DFT results

crystal	space group	theory	result
trigonal WMoAgAl₉	#149	GGA-PBEsol	elastic stiffness c33 258.9 GPa; elastic stiffness c44 86.92 GPa; Poisson's ratio from the Hill-averaged bulk and shear moduli 0.330; isotropic aggregate VP 5.886 km s⁻¹; transverse sound velocity vt of the polycrystalline aggregate 2.967 km s⁻¹; ΘD (elastic) 398.6 K
tetragonal BaRaTe₆	#81	PBEsol+SOC	K0 31 GPa